NH3 adsorbed on α-cristobalite SiO2(101) with 4.9 F per nm² (intact molecule, surface coverage 0.61 nm^-2) was studied in r2SCAN+rVV10 (remark: not checked against measurements), where its binding energy to the surface (negative if bound) equals -0.34 eV.
An O atom (in C2H3O2; bonded to C, and to 2 Hf of the surface) of reacted acetic acid (split into C2H3O2 (on Hf) and H (on N)) on amine-functionalized monoclinic HfO2(001) bearing 3.8 bridging NH2 and 3.8 bridging OH groups per square nanometer (coverage = 0.95/nm2) was studied in PBEsol ΔSCF on r2SCAN+rVV10 geometries (remark: its lab check passed, but had no case like this; the surface is metastable, as it has a lower form; other products may be lower), where its O 1s core-electron binding energy (CEBE) from the adsorbate-free substrate's vacuum level on a scale anchored to one measured line equals 536.48 eV and its O 1s CLS relative to the substrate component equals 1.66 eV.